First-principles data

θ-TaN(0001), with a full layer of NH in the places of the next N, reaction N-Ta(NMe2)4* + H → N-Ta(NMe2)3(NMeCH2)* + H2 (hydrogen abstraction by a radical; following N-H* + Ta(NMe2)5 → N-Ta(NMe2)4* + HNMe2; the grafted Ta is bonded to one N of the surface), 0.89 nm² surface cell; r2SCAN+rVV10 (remark: its electronic state is in doubt); ΔE_ZPE of the TS with respect to the separated reactants -0.04 eV; zero-point vibrational contribution to ΔE_ads in the pre-reaction state 0.02 eV; zero-point vibrational energy (ZPVE) correction to the reaction energy between separated reactants and separated products -0.07 eV
3C-SiC in F-43m, B on Si's site next to B on Si's site, 3C polytype, charge 0, Cs symmetry, local vibrational mode: the 3rd highest of 4, mostly of atoms other than the defect's B and B, in a phonon gap; RPBE at r2SCAN's lattice (remark: its lab check passed, but had no case like this); harm. freq. 679 1/cm
ZrSi₂ in Cmcm, no. 63, C49 phase (c < a < b setting), uniaxial tension along [010], lateral stresses relaxed; RPBE; tensile stress (true) at 15% extension 16.0 GPa; tensile stress (true) at 17.5% extension 17.3 GPa; tensile stress (true) at 20% extension 17.7 GPa; tensile stress (true) at 21.2% extension 17.6 GPa; tensile stress (true) at 22.5% extension 17.1 GPa
reaction Cu(hfac)(vtms)* → Cu(vtms)* + hfac* on Al-terminated θ-CuAl2(001) precovered with 13.7 H per nm², 1.83 nm² cell, hfac: hexafluoroacetylacetonate, vtms: vinyltrimethylsilane, SiC5H12; r2SCAN+rVV10//rev-vdW-DF2 (remark: the same calculation in rev-vdW-DF2 missed its lab check on clean surfaces' barriers; the surface itself rearranges; the layer rearranges into a higher form than its reference, and a lower one may exist; may include a further rebuilding of the surface; it binds differently on the clean surface); change in transition-state energy from the clean surface, with both energies relative to the gas 0.70 eV
bare Au(111), ordered monolayer of the phosphonic acid C11H25O4P (R-PO(OH)2 → RPO3H* + ½ H2, R = 11-hydroxyundecyl), 3.92 molecules per nm², 2 per cell; r2SCAN+rVV10 on rev-vdW-DF2 geometries (remark: not checked against measurements; without the herringbone reconstruction); grafting energy per molecule from the vapour onto the ungrafted surface (favourable when negative) -1.47 eV; work function of the bare surface 5.30 eV
Ru(0001) surface with a (2×2) overlayer of O in hcp hollows at 0.25 ML coverage, band of the antisymmetric Ru-C stretch of CH bonded to two C and Ru (mixed with the skeletal bend at CH bonded to two C and Ru; the higher in wavenumber of 2 such; one mode per cell) at the reacting site after the step RuCp2 → C10H9Ru* + H* (RuCp2 dissociates at a C-H bond of a ring), cell area 1.0 nm²; GGA-PBEsol (remark: not checked against measurements; the product may have lower forms); IIR per cell (E ⊥ surface) 1.7 km/mol
Ta(CH₃)₂Br₃ + Al(CH₃)₃ → Ta(CH₃)₃Br₂ + Al(CH₃)₂Br (gas-phase ligand exchange); ωB97X-D3(BJ); reaction entropy change ΔS at 298 K and a pressure of 1 bar 1.8 J/(mol K); ZPE contribution to the enthalpy of reaction 0.6 kJ mol⁻¹
amorphous Ga-Zn oxide (Ga:Zn = 1:1), O atom (bonded to 1 Ga and 2 Zn; 3.39 Å from the defect) at interstitial H (charge -1; as a hydroxyl; nearest metals Zn at 2.6 Å, Ga at 2.6 Å, Zn at 2.7 Å, Zn at 2.8 Å and Ga at 2.9 Å); r²SCAN (remark: such values missed their lab check; a learned potential made the glass; metals trap two of the electrons); C_Q(¹⁷O) 4.16 MHz; asymmetry parameter of the nuclear quadrupole interaction 0.34
β-Si₃N₄ in P6₃/m, no. 176, Mg_Si-Mg_Si pair, charge -2, atom: Mg with 4 N at 1.92 to 2.04 Å, part of the defect; r2SCAN ΔSCF (remark: such values missed their lab check, which had only other elements; the frozen core may make Mg's shifts 10 to 20% too large); Mg 2p binding energy minus that of magnesium substituting for silicon in charge state -2 0.55 eV; Mg 2p initial-state CLS vs. Mg_Si (q = -2) 0.56 eV; final-state relaxation contribution to the Mg 2p BE shift (reference: Mg on the Si sublattice at charge -2) -0.01 eV
zirconium-doped Ga₂O₃ in the α (R-3c) phase (Zr on 3.12% of Ga sites, 1.3×10²¹ Zr atoms per cm³), without spin-orbit coupling, periodic arrangement of neutral dopant atoms, undoped bulk r2SCAN cell dimensions; TASK on r2SCAN geometries (remark: the same calculation in HSE06 missed its lab check); electron effective mass from the plasma frequency (undoped host, rigid bands, same n) 0.447 m_0; unscreened plasma energy of the undoped host in the rigid-band approximation at the same electron concentration 2.00 eV
baddeleyite (ZrO₂), N_O-Mg_Zr pair, charge +2, spin 1/2, on the O site with 3 Zr at a mean 2.09 Å, about C1 symmetry, nucleus: Zr with 6 O at 2.00 to 2.30 Å and 1 N at 2.63 Å, 2.63 Å from the atom with the most spin; r2SCAN on HSE06 geometries (remark: the isotropic part lacks core polarization; in a test radical the isotropic part was over 25% off the all-electron value); ⁹¹Zr dipolar hyperfine term T (A∥ = a_iso + 2T) -2.88 MHz
amorphous InGaZn₄O₇ capped with amorphous HfO₂, O atom (bonded to 2 Zn at 2.04 to 2.12 Å, 1 Hf at 2.06 Å and 1 In at 2.34 Å; 2.3 Å from the defect's centre; 1.0 Å into the amorphous InGaZn4O7 from the interface) at an O vacancy (charge 0; 0.6 Å into the amorphous InGaZn4O7 from the interface) in a stack; HSE06 ΔSCF (remark: atoms' shifts narrowly missed their lab check; one small model of the interface); O 1s core-level shift with respect to the mean binding energy in the interior of a-InGaZn₄O₇ without the defect -0.74 eV
amorphous indium gallium zinc oxide with an atomic ratio of In:Ga:Zn = 1:4:1, H atom (neighbours Zn at 1.72 Å (which has 4 O), Ga at 1.82 Å (4 O); nearest O at 2.52 and 2.63 Å) at an O vacancy holding one H (charge -1; as H on metal; the missing O was bonded to 1 In, 1 Ga and 1 Zn; nearest metals Zn at 2.2 Å, Ga at 2.2 Å, In at 2.5 Å, Ga at 2.8 Å and Zn at 3.1 Å); r²SCAN (remark: such values missed their lab check, which had only other elements; a learned potential made the glass; it may ionize in a larger cell; metals trap two of the electrons, and in HSE06 such forms are almost never as stable as charge +1); nuclear quadrupole coupling constant C_Q of ²H 0.061 MHz; asymmetry parameter of the nuclear quadrupole interaction 0.10
bare anatase TiO2(101), surface Ti atom (bonded to 5 O, and to S of the adsorbate; 0.8 Å below the adsorbate-free surface's top heavy atom) beside intact adsorbed MeSH, coverage 0.86 per nm²; PBEsol ΔSCF on r2SCAN+rVV10 geometries (remark: its lab check passed, but had no case like this; its calibration, in a metal, may not carry over; less sure for a transition metal in a compound); Ti 2p3/2 core-level binding energy (CLBE, from the surface's pre-adsorption vacuum level, aligned to one measured peak) 462.88 eV
Cl-terminated Si₀.₅Ge₀.₅(100)-(2×1) with one Cl per dimer atom, etch step (*Si)2SiCl2 → the surface without it + SiCl2(g) (SiCl2 leaving; once the site has reacted with 1 HCl), at the Si that starts bonded to Cl at 2.06, Cl at 2.07, Si at 2.36 and Si at 2.38 Å, whose 2.36 Å bond breaks, whose 2.38 Å bond breaks, 1.22 nm² cell; RPBE//r2SCAN+rVV10 (remark: r2SCAN+rVV10 missed its lab check on desorption; includes the strain of a crowded layer; one random arrangement of the alloy; other bonds change too); reaction energy to separated products 1.20 eV; desorption energy of the gas-phase product -0.31 eV
β-Ga₂O₃, Li_Ga-Ca_Ga pair, charge 0, spin 1/2, on the Ga site with 4 O at a mean 1.84 Å and the Ga site with 6 O at a mean 2.00 Å, about C1 symmetry, nucleus: Ga with 5 O at 1.87 to 2.04 Å, 3.95 Å from the atom with the most spin; PBEsol on HSE06 geometries; ⁶⁹Ga nuclear quadrupole coupling eQV_zz/h 26.0 MHz; Voronoi atomic spin population ρ 0.001 electrons
α-AlF₃(01-12), six-coordinated site, reaction Al(SCH3)2* + F* → Al vacancy + AlF(SCH3)2(g) at a top Al atom (originally bonded to 6 F), 1.92 nm² surface cell; HSE06-D3(BJ)//r2SCAN+rVV10 (remark: not checked against measurements); E_des(etch product) 5.43 eV
Zr on Si's site near the interface of orthorhombic Hf0.5Zr0.5O2(100) on amorphous SiO2, 5.9 Å into the amorphous SiO2 from interface 1, at a site bonded to 4 O, Fermi level at the VBM of orthorhombic Hf0.5Zr0.5O2, against hcp Zr and Si; HSE (remark: one site in one model; a hybrid's energy for a metal is a doubtful reference; not checked against measurements); formation energy (q = 0) -1.53 eV
low-density a-InGaZnO₄ model with ρ = 5.24 g·cm⁻³, O atom (neighbours Zn at 1.98 Å (which has 4 O), Zn at 1.99 Å (4 O), In at 2.20 Å (3 O), In at 2.30 Å (6 O); 5.43 Å from the defect) at an O vacancy holding one H (charge 0; as H on metal; the missing O was bonded to 2 Ga and 1 Zn; nearest metals Zn at 1.8 Å, Ga at 2.0 Å, Ga at 2.8 Å, Ga at 3.7 Å and Ga at 4.0 Å); r²SCAN (remark: a learned potential made the glass; this form is never the stable one in HSE06); l = 0 component of the spin population in the atom's PAW augmentation sphere 0.008 electrons; p-projected spin density integrated over the atomic PAW sphere 0.055 electrons
zinc-blende GaAs in F-43m, Ag on Ga's site, charge -1, spin 1/2, about C1 symmetry, nucleus: Ga with 4 As at 2.42 to 2.46 Å, 2.42 Å from the atom with the most spin; DD-PBE0 on HSE06 geometries (remark: sensitive to the k-mesh); Voronoi atomic spin population ρ 0.004 electrons
W in Pm-3n, no. 223, Zr_W defect, lowest-energy inequivalent site; optB86b-vdW on r2SCAN geometries (remark: not checked against measurements); solution energy of Zr relative to bulk Zr 0.30 eV
gaseous GaC9H23N2 in the saturated vapor over solid Ga2(tBu)4(CH5N2)2 (CH5N2 has SMILES C[N-]N), P21/c molecular crystal, 2 f.u. per primitive unit cell, hypothetical packing using the Al analogue as template, disorder reduced to one ordered configuration; PBE0-D4//rev-vdW-DF2 (remark: the same calculation in rev-vdW-DF2 missed its lab check on differences between like compounds; melting and decomposition are ignored; this method overstates metal-organics' vapor pressures, on average over tenfold); equilibrium mole fraction at the temperature corresponding to a vapor pressure of 1 mmHg 3.3e-05
amorphous In-Ga oxide (In:Ga = 2:1), O atom (neighbours Ga at 1.83 Å (which has 4 O), In at 2.10 Å (6 O), In at 2.40 Å (5 O); 2.37 Å from the defect) at interstitial H (charge -1; as H on metal; nearest metals In at 1.9 Å, In at 2.0 Å, In at 2.3 Å, Ga at 3.2 Å and In at 3.3 Å); LAK ΔSCF on r2SCAN geometries (remark: not checked against measurements; a learned potential made the glass; usually not the lowest form at this charge; without the cell's charged background, about 0.2 eV higher per unit of positive charge); O 1s chemical shift in binding energy, referenced to the average of all O sites in the defect-free film -0.73 eV
Ta(NMe2)5 adsorbed on aminated monoclinic HfO2(001), with 3.8 bridging NH2 and 3.8 bridging OH per nm², non-dissociative adsorption, θ = 0.95 nm⁻²; r2SCAN+rVV10 (remark: the surface is metastable, as it has a lower form); shortest H_ads–Hf_surf bond distance 2.69 Å; largest change in tantalum-nitrogen bond length on adsorption 0.023 Å; largest change in carbon-hydrogen bond length on adsorption 0.010 Å